{"formula": "tetragonal Bi₂O₂Se (bismuth oxyselenide)", "sg": "I4/mmm", "case": "shear strain of +3% between the [001] and [110] directions", "xc": "DFT (PBEsol)", "energy relative to the unstrained cell [meV/atom]": 0.995, "shear stress [GPa]": 0.600}
{"formula": "tetragonal Sc₂AgAsSe₂", "sg": "I4̄m2", "case": "under uniaxial strain of +3% in the [100] direction, other dimensions fixed", "xc": "optB88-vdW", "energy relative to the unstrained cell [meV/atom]": 5.184, "uniaxial stress, positive in tension [GPa]": 1.961}
{"formula": "monoclinic AgF₂ (argentic fluoride)", "sg": "P2₁/c", "case": "(001)-plane biaxial strain: -0.5%", "xc": "PET-OMat-S (machine-learned potential)", "energy relative to the unstrained cell [meV/atom]": 0.058, "mean in-plane stress, positive in tension [GPa]": -0.116}
{"formula": "monoclinic CaWO₄ (calcium wolframate)", "sg": "P2/c", "case": "+1.6% biaxial (100) strain at constant perpendicular cell length", "xc": "PET-MAD-S 1.6 (machine-learned potential)", "energy relative to the unstrained cell [meV/atom]": 4.549, "mean in-plane stress, positive in tension [GPa]": 3.503}